Calculated properties

- Cr, thin (111)-oriented layer, thickness ~11 Å, Fe replacing the outermost Cr atoms: rVV10 (remark: doubtful) net magnetic moment 0.2 μB/atom
- hexagonal FeGe, (10-10) slab, film 7.2 angstroms in thickness: PBE net magnetic moment 0.9 μB/atom
- NiAs-type CrTe, (11-20) slab, film 4.0 angstroms in thickness: PBEsol net magnetic moment 1.7 μB/atom
- NiCu2, thin (010)-oriented layer, thickness ~11 Å, Fe replacing the outermost Cu atoms: PBEsol (remark: doubtful) net magnetic moment 0.8 μB/atom
- MnNi2Ge2 (#63), (001) slab, film 5.0 angstroms in thickness: PBEsol net magnetic moment 0.6 μB/atom
- VNbO4 (#14), (010) slab, film 4.7 angstroms in thickness: PBE net magnetic moment 0.3 μB/atom
- Mo2Co2Ni (#139): PBEsol net magnetic moment 0.5 μB/atom
- Fe3Cu (#221): PBEsol net magnetic moment 1.5 μB/atom
- V3Al3BiSb2 (#5): LDA net magnetic moment 0.1 μB/atom
- MnSb4 (#12), (110) slab, film 11.8 angstroms in thickness: RPBE net magnetic moment 0.6 μB/atom
- TiNbO4 (Pnc2), (010) surface, 4.7 Å film: PBE net magnetic moment 0.0 μB/atom
- NiAs-type CrSb (P63/mmc), (11-20) surface, 6.0 Å film: PBE net magnetic moment 1.5 μB/atom
- CoCu2, thin (0001)-oriented layer, slab thickness ca. 13 Å, Miller indices {111} referred to the underlying cubic lattice: rVV10 net magnetic moment 0.5 μB/atom
- AgCrP2Se6 (C2), sheet, 1 layer: rev-vdW-DF2 net magnetic moment 0.3 μB/atom
- Mn2CoCuSb2 (#115): PBE net magnetic moment 1.3 μB/atom
- Fe2CoPd (#63), (001) slab, film 6.1 angstroms in thickness: optB88-vdW net magnetic moment 2.0 μB/atom
- CoSnO3 (#148): PBE net magnetic moment 0.6 μB/atom
- Co, thin (0001)-oriented layer, ≈12-Å-thick layer: PBEsol net magnetic moment 1.6 μB/atom
- orthorhombic FeB4, (010) slab, film 7.9 angstroms in thickness: PBEsol net magnetic moment 0.1 μB/atom
- CoNiCu (#12): PBEsol net magnetic moment 0.8 μB/atom
- CdNi2Br6 (#12): rev-vdW-DF2 net magnetic moment 0.4 μB/atom
- EuS (#225), (110) slab, film 12.1 angstroms in thickness: PBEsol net magnetic moment 3.5 μB/atom
- rutile MoO2 (P42/mnm), (001) surface, 7.9 Å film: PBE (remark: doubtful: the cells may differ in a second way, such as a distortion that only some of them made, so their differences needn't come from the stated change) net magnetic moment 0.0 μB/atom
- MnRuAs (P-62m): LDA net magnetic moment 1.3 μB/atom; vs measured: saturation moment per atom 1.3 μB (Fe2P type)
- Co2InSb (#4), (100) slab, film 4.9 angstroms in thickness: PBEsol net magnetic moment 0.6 μB/atom
- RhCo (#187): PBEsol net magnetic moment 1.3 μB/atom
- CsVBr3 (#194), (11-20) slab, film 11.2 angstroms in thickness: PBE (remark: not the ground state) net magnetic moment 0.6 μB/atom
- Mn4Ru2SiGe (#115): PBEsol (remark: doubtful) net magnetic moment 0.5 μB/atom
- K2NiF4-type Sr2VO4, (001) slab, film 12.8 angstroms in thickness: PBEsol net magnetic moment 0.1 μB/atom
- MnRh (#221): PBEsol net magnetic moment 2.0 μB/atom
- FeCoNi2 (#47): PBEsol net magnetic moment 1.4 μB/atom
- Mn2Fe2Ni3Pt9 (#139): PBE net magnetic moment 1.2 μB/atom